| compound | case | functional | remark | final-state total energy relative to the neutral passivated site plus a hole at the Si0.75Ge0.25 valence-band edge [eV] |
|---|---|---|---|---|
| Si0.75Ge0.25(001)/SiO2 interface with Si0.75Ge0.25 pseudomorphically strained to Si | Si dangling bond (backed by two Si and one Ge, a model of the Pb1 centre) near the interface, 1.0 Å into the Si0.75Ge0.25 from interface 1, total charge +1, reaction: Si-F → bare Si + F in a nearby bond | HSE06 hybrid DFT | one path at one site in one model; the bonds that change differ from those named; the products have a lower arrangement; not checked against measurements | 2.27 |